Calculated properties

r2SCAN, averaged at 300 K, over all directions gives BaSeO3 (P21/m, #11) an average effective mass of holes of 2.24 m_0. r2SCAN, without spin-orbit coupling, averaged at 300 K, over all directions predicts that Y18Cu6TiSi5S42 (R3, #146) has an average effective mass of holes of 1.66 m_0.